First-principles data

* Si at the Σ3 (112)[1-10] symmetric tilt grain boundary in fcc Al, one solute atom per 0.78 nm²: DFT-r2SCAN (remark: not checked against measurements) solute segregation energy at the as-cleaved fracture surface, no redistribution to more stable sites, relative to a substitutional site in bulk Al (negative means attraction to the surface) -0.16 eV
* interfacial Sc in the Al(111)/Ti-TiN(111) coincidence interface (Ti-terminated TiN), 1 solute per 0.90 nm², 13:12 surface unit cell match, twist angle 16.1°, TiN strain -1.7% and -1.7%: DFT-r2SCAN (remark: not checked against measurements; an idealized interface, with no sites tried inside the TiN; the fracture surfaces are metastable; the conductor would break within itself first) surface segregation energy E$_{seg}$^surf relative to substitution in bulk Al, solute on the Al fracture surface (negative if bound) -0.79 eV